compound & case & functional & remark & charge state stable throughout the band gap of Si$_{0.75}$Ge$_{0.25}$ [e] \\
\hline
Si dangling bond (backed by two O and one Si) with added Cl near the interface of SiO2 on Si0.75Ge0.25(110) strained to Si & 1.4 Å into the amorphous SiO2 from interface 1 & HSE & one site in one model; shallow levels aren't counted; a lower structure may be missing & 0.00 \\
a Si dangling bond (backed by two Ge and one Si) with added H near the interface of HfO2/SiO2 on Si0.75Ge0.25(001) strained to Si & 0.6 Å into the Si0.75Ge0.25 from interface 4, the lower (001) face of Si0.75Ge0.25 against SiO2 & HSE & one site in one model; shallow levels aren't counted; a lower structure may be missing & 0.00 \\